Computed values

Formula; Symmetry; Case; Theory; Result
GaAl₂P₃ (110) surface; C222₁, No. 20; 10.4 Å film; mBEEF; ionization energy 5.96 eV
HfSnO₄; P4̄2₁m, No. 113; -; HSE06; "calculated widest gap near the Fermi level 4.414 eV; calculated gap between filled and empty levels 4.414 eV"